First-principles data

SevenNet-l3i5 (machine-learned potential) run on Ti2N2O (Cmc21) finished: GH = 20.51 GPa, E_VRH = 57.42 GPa, νH = 0.400, longitudinal wave speed cL in a polycrystal = 6.668 km/s, transverse sound velocity vt of the polycrystalline aggregate = 2.722 km/s, elastic-constant Debye temperature TD = 358.4 K